DFT results

formula	functional	remark	result
GaN(110) (F4̄3m)/BeO(112̄0) (P6₃mc) junction	r2SCAN+rVV10	-	work of separation 0.75 J/m²; shortest distance across 1.61 Å; interface dipole 0.02 eV
V₂C(110)/Pt(001) interface	r2SCAN+rVV10	this method failed its lab check	work of separation 5.62 J/m²; work of adhesion (at most twice the metal's surface energy) 5.00 J/m²; contact angle 0 degrees
Fddd TiSi2(111) on P42/mnm SnO2(110)	r2SCAN+rVV10	this method failed a lab check: work of separation	work of separation 1.54 J/m²
Fm-3m Au(111) on P-31m BaSb2O6(10-11)	r2SCAN+rVV10	this method failed a lab check: work of separation	work of separation 0.74 J/m²
CuAu(101) on BAs(110) (zinc blende structure)	r2SCAN+rVV10	this method failed its lab check	work of separation 1.94 J/m²; work of adhesion (at most twice the metal's surface energy) 1.94 J/m²; contact angle 68 degrees
Ba₂CaWO₆(110) (I4/m)/InN(112̄0) (P6₃mc) junction	r2SCAN+rVV10	-	work of separation 1.86 J/m²; shortest distance across 2.12 Å; interface dipole -2.72 eV
PtSe₂(0001) (P3̄m1)/BAs(110) (F4̄3m) junction	r2SCAN+rVV10	this method failed a lab check: work of separation	work of separation 0.34 J/m²
Ta₃N₅(110) (Cmcm)/GdScO₃(110) (Pnma) junction	r2SCAN+rVV10	-	work of separation 2.16 J/m²; shortest distance across 1.90 Å; interface dipole 2.53 eV
TaC(001)/CuAu(101) interface	r2SCAN+rVV10	-	work of separation 2.16 J/m²; work of adhesion (at most twice the metal's surface energy) 2.16 J/m²; contact angle 57 degrees; spacing 2.38 Å
P4/nmm ZrSiS(001) on Pm-3m SrZrO3(110)	r2SCAN+rVV10	this method failed a lab check: work of separation	work of separation 0.84 J/m²
CuAu₃(110) (Pm3̄m)/BaTiO₃(112̄0) (R3m) junction	r2SCAN+rVV10	this method failed a lab check: work of separation	work of separation 1.37 J/m²
LaS(100) (Fm3̄m)/Ru₄Si₃(001) (Pnma) junction	r2SCAN+rVV10	-	work of separation 2.46 J/m²; shortest distance across 2.44 Å; contact potential -2.61 eV
Ti₃Ge(100) (I4̄)/ZrSi₂(010) (Cmcm) junction	r2SCAN+rVV10	-	work of separation 3.98 J/m²; shortest distance across 2.49 Å; contact potential -1.55 eV
Pmmn Ag3Sn(001) on C2/m TaTe2(20-1)	r2SCAN+rVV10	-	work of separation 0.61 J/m²; shortest distance across 2.77 Å; contact potential -0.54 eV
AgAlS₂(101) (I4̄2d)/CuInS₂(101) (I4̄2d) junction, fit 2	r2SCAN+rVV10	-	work of separation 0.61 J/m²; shortest distance across 2.26 Å; interface dipole 0.19 eV
LuMg(100) (Pm3̄m)/LaRh₂(100) (Fd3̄m) junction	r2SCAN+rVV10	-	work of separation 3.79 J/m²; shortest distance across 2.62 Å; contact potential -0.12 eV
MoP(0001) (P6̄m2)/SnS₂(0001) (P3̄m1) junction	r2SCAN+rVV10	this method failed a lab check: work of separation	work of separation 3.28 J/m²
TaC(001)/Na(110) interface	r2SCAN+rVV10	-	work of separation 0.90 J/m²; work of adhesion (at most twice the metal's surface energy) 0.53 J/m²; contact angle 0 degrees; spacing 2.56 Å
Ni₂Si(210)/Pd(111) interface	r2SCAN+rVV10	this method failed its lab check	work of separation 3.97 J/m²; work of adhesion (at most twice the metal's surface energy) 3.78 J/m²; contact angle 0 degrees
P63/mmc V2AlC(0001) on Pnnm RuSb2(010)	r2SCAN+rVV10	this method failed a lab check: work of separation	work of separation 2.91 J/m²
Pm-3n Cr3Si(111) on C2/c CaGa4O7(100)	r2SCAN+rVV10	this method failed a lab check: work of separation	work of separation 2.75 J/m²
RuAl(110) on SrF2(110) (fluorite structure)	r2SCAN+rVV10	this method failed a lab check: a work of adhesion's change between two substrates	work of separation 0.54 J/m²; work of adhesion (at most twice the metal's surface energy) 0.54 J/m²; contact angle 143 degrees
F-43m TiNiSn(110) on Pnma GeS(001)	r2SCAN+rVV10	-	work of separation 1.71 J/m²; shortest distance across 2.22 Å; interface dipole -0.19 eV
La₂O₃(011̄1) (P3̄m1)/K₃OI(100) (Pm3̄m) junction	r2SCAN+rVV10	-	work of separation 0.85 J/m²; shortest distance across 2.37 Å; interface dipole 1.94 eV